DFT results

1. NiFe (space group Fmmm), -2% uniaxial strain along [100]: PBEsol density of states within about 0.2 eV of the Fermi level 0.870 states/eV per atom, spin polarisation near the Fermi level -42.27 %, largest spin moment on one atom 2.575 μB, energy relative to the unstrained cell 3.552 meV/atom, uniaxial stress, positive in tension -5.682 GPa [expt.: unstrained Fe0.5Ni0.5 (alloy, Fm-3m): ordered moment 2.54 μB (single crystal, for Fe, 300 K, disordered, neutron scattering)]